Compound  Symmetry  System  Theory  Remark  Result
stannite BeCu2Se4Sn  -  -  PET-OMAD-S (machine-learned potential)  -  volume 21.0 Å³/atom
Hf3O8Sn  Cmmm  -  HSE  doubtful  hole mass (harmonic mean over directions) 0.877 m_e
Pd6Se  R-3m  +1% strain applied along the [1-100] axis  r²SCAN  -  volume 15.4 Å³/atom
RhTa  Pmma  -  GGA-PBEsol  -  elastic Debye temperature 315.5 K